| Crystal | Space group | Case | Functional | Remark | Result |
|---|---|---|---|---|---|
| zircon-type HfSiO4 | - | antimony dopant on a hafnium site, charge 0, spin 1/2, about D2d symmetry, nucleus: Hf with 8 O at 2.11 to 2.27 Å, 3.63 Å from the atom with the most spin, mean of 4 alike | HSE06 hybrid DFT | this charge is never the stable one; the isotropic part lacks core polarization | isotropic ¹⁷⁷Hf hyperfine coupling a -2.93 MHz; axial ¹⁷⁷Hf hyperfine coupling b (A∥ = a + 2b) -0.11 MHz |
| PtAl2 | Fm-3m | Cr on Al's site | optB86b-vdW on r2SCAN geometries | not checked against measurements | solution energy (against bulk Cr and bulk Al) 1.93 eV |
| amorphous In-Ga-Zn-O (In:Ga:Zn = 4:1:1) | - | Ga atom (with a share of the trapped electrons; neighbours O at 1.86, 1.91 and 1.92 Å; nearest metal Zn at 2.41 Å; 1.97 Å from the defect) at an O vacancy (charge 0; the missing O was bonded to 2 In, 1 Ga and 1 Zn; nearest metals Zn at 1.7 Å, Ga at 2.0 Å, In at 2.4 Å, In at 2.6 Å and Ga at 3.2 Å) | HSE06 on r2SCAN geometries | such values missed their lab check; a learned potential made the glass | quadrupole coupling C_Q of ⁷¹Ga -20.4 MHz; field-gradient asymmetry η 0.61 |
| N at an O vacancy near the interface of a HfO2/SiO2 stack on Si(001) | - | 0.1 Å deep in a-SiO2 from interface 1 (top (001) surface of Si) | TASK | one site in one model; the same calculation in HSE06 missed its lab check | transition level above valence band of Si (+1/0) 0.08 eV |
| perovskite-type SrTiO3/SrHfO3 superlattice with (001) interfaces | - | 2:2 layering, zero stress, Pmc21, pc axes labelled a ≤ b | r2SCAN+rVV10 | this method missed its lab check; the cell is polar, so this may be a frozen ferroelectric's response; omits the quantum motion that keeps real SrTiO3 non-polar | soft-mode frequency along a 171 cm-1; soft-mode frequency along b 171 cm-1; soft-mode frequency along c 191 cm-1; soft-mode share of the ionic permittivity along a 0.10; soft-mode share of the ionic permittivity along b 0.10; soft-mode share of the ionic permittivity along c 0.39 |
| the reactant complex of the gas-phase reaction Hf(CH3O)(MeCp)2(CH3) + HOSiH2OSiH2OH → Hf(OSiH2OSiH2OH)(CH3O)(MeCp)(CH3) + MeCpH | - | singlet; path: direct proton transfer from the second OH; second reactant: a molecular model of a pair of neighbouring silanols; surface modeled: silica; MeCpH: 1-methylcyclopentadiene | r2SCAN-D4//ωB97X-D3(BJ) | not checked against measurements | enthalpy at 298 K relative to the separated reactants -57.6 kJ/mol |
| bulk solid SnF4 | I4/mmm | etch reaction SnF4(s) + 2 HI(g) → SnF2I2(g) + 2 HF(g) | rev-vdW-DF2//r2SCAN+rVV10 | only r2SCAN+rVV10 has a lab check's verdict | overall reaction energy per atom removed 0.06 eV |
| cubic Y2O3 | Ia-3 | silicon-vacancy pair (Si_Y–Vac_O), charge -3, on the Y site with 6 O at 2.25 to 2.33 Å, atom: Y with 5 O at 2.28 to 2.34 Å and 1 Si at 2.82 Å, 2.4 Å from the defect | PBEsol ΔSCF on r2SCAN geometries | such values missed their lab check, which had only other elements | core-level Y 3d binding-energy shift (relative to the same site in the perfect crystal) -1.43 eV; core-level Y 3d binding-energy shift (relative to the mean over Y's sites in the perfect crystal) -1.36 eV |